Simulation summary

[DFT-PBE] Co₂₂InB₆ in No. 225: total magnetic moment per atom = 0.92 μB per atom
[DFT (r2SCAN)] Fe₂SnSi in No. 187, at a pressure of 9 GPa: total magnetic moment per atom = 0.88 μB per atom
[DFT (LDA)] kagome FeSn (remark: not the ground state): total magnetic moment per atom = 0.91 μB per atom
[DFT-PBE] Sr₂Co₂O₅ in No. 123, FM ordering: total magnetic moment per atom = 0.58 μB per atom